DFT results

a Si vacancy with added 4 H near the interface of Si3N4 on Si(001), 1.2 Å into the Si from interface 1; HSE06 (remark: one site in one model; this method missed its lab check); isotropic HFCC (29Si) of the atom with the largest spin population, charge state +1 -145.8 MHz
O on C's site with added H near the interface of nitrided SiO2 on the polar faces of 4H-SiC, 6.8 Å into the 4H-SiC from interface 1, the Si face, (0001), of 4H-SiC against nitrided SiO2; HSE06 (remark: one site in one model; this method missed its lab check); isotropic HFCC (29Si) of the atom with the largest spin population, charge state +2 0.0 MHz